Computed values

DD-PBE0 on HSE06 geometries predicts that the germanium–beryllium complex (GeAl–BeAl) in wurtzite AlN (charge +1, spin 1/2, about C1 symmetry, nucleus: Al with 4 N at 1.86 to 1.90 Å, 1.88 Å from the atom with the most spin) (remark: the isotropic part lacks core polarization) has an a_iso(²⁷Al) of -28.4 MHz and a b(²⁷Al) = (A∥ − A_iso)/2 of 1.17 MHz.
hybrid DFT (HSE06) gives the zirconium–germanium complex (ZrAl–GeAl) in α-Al2O3 (charge +1, spin 1/2, about C3 symmetry, nucleus: Al with 6 O at 1.82 to 2.03 Å, 3.76 Å from the atom with the most spin, mean of 3 alike) (remark: this charge is never the stable one; the isotropic part lacks core polarization) an a_iso(²⁷Al) of 8.05 MHz and a b(²⁷Al) = (A∥ − A_iso)/2 of 0.93 MHz.